isolated neutral Ba–Hg atom pair, lowest electronic state found | scalar-relativistic r2SCAN | energy of the next electron configuration found above the lowest (3.5 Å apart) 0.18 eV
an isolated pair of neutral Pb and Bi atoms, lowest electronic state found | scalar-relativistic r2SCAN | energy of the next electron configuration found above the lowest (2.6 Å apart) 0.22 eV
isolated neutral Mn–Sn atom pair, lowest electronic state found | scalar-relativistic r2SCAN | energy of the next electron configuration found above the lowest (0.3 Å apart) 0.89 eV | energy of the next electron configuration found above the lowest (0.45 Å apart) 0.78 eV | energy of the next electron configuration found above the lowest (0.8 Å apart) 0.25 eV | energy of the next electron configuration found above the lowest (0.9 Å apart) 0.12 eV | energy of the next electron configuration found above the lowest (1 Å apart) 0.13 eV | energy of the next electron configuration found above the lowest (1.1 Å apart) 0.21 eV
isolated neutral I–Re atom pair, lowest electronic state found | scalar-relativistic r2SCAN | energy of the next electron configuration found above the lowest (1.1 Å apart) 0.86 eV | energy of the next electron configuration found above the lowest (1.2 Å apart) 0.82 eV | energy of the next electron configuration found above the lowest (1.3 Å apart) 0.47 eV | energy of the next electron configuration found above the lowest (1.4 Å apart) 0.71 eV | energy of the next electron configuration found above the lowest (1.5 Å apart) 0.12 eV | energy of the next electron configuration found above the lowest (1.6 Å apart) 0.03 eV